Computed values

| Formula | Space group | Case | Functional | Remark | Result |
|---|---|---|---|---|---|
| RbAg2Au3 | P6/mmm | - | r²SCAN | - | shear modulus μ 25 GPa; tensile modulus 67 GPa |
| Ir2Au4Be2Al | I4/mmm | - | r²SCAN | - | K0 186 GPa |
| BiAl₇Ni₁₀ | I4/mmm | - | r²SCAN | - | formation energy per atom -0.51 eV per atom |
| Zr₂Y₆NaN₉ | P-6m2 | - | r²SCAN | - | mean atomic volume 14.1 Å3/atom |
| La₂CuO₆ | P-1 | - | r²SCAN+U+rVV10 | - | maximum local magnetic moment 0.59 μB; magnetisation μ0M 0.00 T; magnetic energy difference ΔE = E_other − EFM (lowest-energy other order) -164 meV per magnetic atom |
| FeB₂ | Pnma | - | RPBE | −0.71 eV on another face | RPBE adsorption energy of N -0.19 eV |
| PdO2 | Pnnm | (110) surface | RPBE | - | DFT-RPBE OH adsorption energy 1.18 eV; DFT-RPBE OOH adsorption energy 4.06 eV; RPBE adsorption energy difference (OH minus OOH) -2.88 eV |
| AlMg₂B₂ | Cmmm | - | r²SCAN | - | shear modulus μ 81 GPa; tensile modulus 190 GPa |
| Zn₇Ir₂₂Nb₇ | Pmmm | - | r²SCAN | - | formation energy per atom -0.53 eV per atom |
| Pd₁₅MnS₁₆ | C2/m | - | r²SCAN | - | mean atomic volume 17.5 Å3/atom |
| Sr₄As₂Se | I-42d | - | HSE | - | computed lowest direct bandgap 2.14 eV; computed Eg (with SOC) 2.05 eV |
| GaScAc₂O₆ | P2₁/c | - | r²SCAN | - | formation energy per atom -3.40 eV per atom |
| ZrSi2-type HfGe₂ (131) surface | - | - | r²SCAN | - | non-dissociative H₂ adsorption energy with the r2SCAN functional -0.43 eV |
| monoclinic BiLaOS₂ (001) surface | - | - | r²SCAN+rVV10 | - | valence band maximum below the vacuum level 5.37 eV |
| Hg₆NbCsP₁₃ | P-3 | - | r²SCAN+rVV10 | - | magnetization M 0.00 μB/atom |
| Pt₃Ni₂ | R-3m | - | r²SCAN | - | calculated density 16.85 g/cm³; energy above the convex hull of competing phases 7 meV per atom; cohesive energy Ec 5.40 eV per atom; density of states at the Fermi energy 0.46 per eV per atom |
| SiC | P6₃ | - | a calculation of effective masses (r²SCAN on HSE06's structure, without spin-orbit coupling) | - | splitting between the top two valence bands at the VBM 0.30 eV |
| KLa3Pd2Te3 | P-3m1 | - | r²SCAN+rVV10 | - | shear modulus μ 16 GPa; tensile modulus 42 GPa |
| AlGaBeGeN₄ | I-4 | - | HSEsol | - | mean atomic volume 9.8 Å3/atom |
| Mg₇Ge₉O₂₄ | P2 | - | r²SCAN | - | shear modulus μ 66 GPa; tensile modulus 167 GPa |
| NbTi₃C₃N | Pm-3m | - | r²SCAN | - | calculated density 5.78 g/cm³; energy above the convex hull of competing phases 10 meV per atom; cohesive energy Ec 7.18 eV per atom; density of states at the Fermi energy 0.31 per eV per atom |
| ordered Co₃Ge₀.₄Si₀.₆ | P4/mmm | - | r²SCAN | the magnetic order is undecided | magnetization M 1.26 μB/atom |
| PtYCa | Pnma | - | r²SCAN | - | shear modulus μ 18 GPa; tensile modulus 48 GPa |
| TaInN₂ | Pna2₁ | - | r²SCAN | - | mean atomic volume 21.2 Å3/atom |
| Nb3AsS3 | P63/m | - | r²SCAN+rVV10 | - | formation energy per atom -1.13 eV per atom |
| Ru₆WTi₇ (12-32) surface | R-3 | - | r²SCAN | - | WF 3.84 eV |
| Li₅Rb₂₇Si₃₂ | P1 | - | HSE | - | mean atomic volume 33.7 Å3/atom |
| CsIO₃ | R3m | - | r²SCAN | - | magnetization M 0.00 μB/atom |
| Ni₂SiP₃ | P2₁ | - | r²SCAN | - | shear modulus μ 49 GPa; tensile modulus 133 GPa |
| MoBaF₆ | P-1 | - | r²SCAN | - | mean atomic volume 14.5 Å3/atom |
| Rh₂S₃O₁₂ | R-3 | - | r²SCAN | - | shear modulus μ 43 GPa; tensile modulus 108 GPa |
| Cd₃TeSeS | P6₃mc | - | r²SCAN+rVV10 | - | magnetization M 0.00 μB/atom |